r2SCAN predicts that Al₄Sc₂Sr₆O₁₅ [C2] (at 300 K) has a lattice heat conductivity of 2.1 W/(m·K), a κ_L (isotopically pure) of 2.1 W/(m·K), a lattice thermal conductivity at a grain size of 100 nm of 1.7 W/(m·K), a lattice component of thermal diffusivity of 0.89 mm²/s, a C_V per unit volume of 2.35 MJ/(m³ K) and a specific-heat-weighted anharmonic phonon linewidth in percent of frequency of 3.5. r2SCAN predicts that YCu2Ge2 [I4/mmm] has a plasma frequency along the a axis of 4.9 eV and a plasma frequency ω_p along c of 4.5 eV. r2SCAN gives γ2-Al₈Mn₅ [R3m] a mean Mn on-site force constant of 142 N/m and a mean Al on-site force constant of 118 N/m. r2SCAN predicts that CdCu₂SiS₄ [Pmn2₁] has a total (electronic + ionic) dielectric constant of 9.2. r2SCAN predicts that BiLa₂O₅ [P2₁/c] (remark: has imaginary modes; without LO-TO splitting) has a highest optical phonon frequency at Γ of 596 cm⁻¹. r2SCAN predicts that NbBa₃F₁₀ [Cmcm] (at 300 K) has a lattice heat conductivity of 1.3 W/(m·K), a κ_L (isotopically pure) of 1.3 W/(m·K), a lattice thermal conductivity at a grain size of 100 nm of 1.2 W/(m·K), a lattice component of thermal diffusivity of 0.57 mm²/s, a C_V per unit volume of 2.33 MJ/(m³ K) and a specific-heat-weighted anharmonic phonon linewidth in percent of frequency of 4.0. r2SCAN gives BaBe₂B₂O₆ [Fddd] an energy above hull (E_hull) of 0.0 meV per atom, an E_coh of 6.50 eV/atom and a D_calc of 3.78 g/cc. r2SCAN+SOC predicts that mobile holes (h⁺) in Cd₃Te₂Se [Cc] (remark: The undoped crystal's own electrons and holes change the coefficient by 10 μV/K or more up to 10¹⁸ per cm³ at 900 K, and the second set's often at heavier doping and lower temperature too. Those values hang on the gap, and on giving electrons and holes the same relaxation time. r2SCAN usually makes a gap too narrow. HSE06 gives these bands a gap of 1.23 eV) has a Seebeck coefficient at 300 K and a carrier concentration of 1e+18 cm⁻³ of 474 μV/K, a Seebeck coefficient at 300 K and a carrier concentration of 1e+19 cm⁻³ of 283 μV/K, a Seebeck coefficient at 300 K and a carrier concentration of 1e+20 cm⁻³ of 122 μV/K and a Seebeck coefficient at 300 K and a carrier concentration of 1e+21 cm⁻³ of 37 μV/K.